Simulation summary

* Mn4FeAs4 in I4/m, #87, (120) face: r²SCAN work function Φ 4.62 eV
* Sc2Si2Se in P-6m2, #187, (11-24) face: r²SCAN work function Φ 3.83 eV